| crystal | case | method | remark | result |
|---|---|---|---|---|
| hydrogenated amorphous silicon carbonitride (SiCN:H) with 39% H (modelled as Si36N22C28H54) | reaction Si-CH3 + H2 → Si-H + CH4 of one molecule with one Si-CH3 bond, at one 1.87 Å bond picked as typical, with the attacked Si bonded to 1 H and 3 C, and the leaving C to 3 H and 1 Si at angles of 105°, 113° and 114° to the bond, in the product | r²SCAN+rVV10 | the glass is a bond-switching model | net atomic charge on the attacked Si (Bader) 2.70 e; partial charge (Bader) on the attacking H of the molecule -0.66 e |
| methylated silica glass (SiCOH) with three Si atoms for every two methyl groups (simulation cell Si₂₇C₁₈O₄₅H₅₄) | reaction Si-CH3 + HCl → Si-Cl + CH4 of one molecule with one Si-CH3 bond, at one 1.85 Å bond picked for a low product, with the attacked Si bonded to 3 O and 1 C, and the leaving C to 3 H and 1 Si at angles of 111°, 111° and 111° to the bond, with the molecule beside it, before it reacts | r²SCAN+rVV10 | the glass is a bond-switching model | net atomic charge on the attacked Si (Bader) 3.16 e; q_Bader(leaving C) -0.79 e; Bader charge of the molecule-derived Cl -0.41 e; Bader charge q(H) of the transferred atom 0.39 e |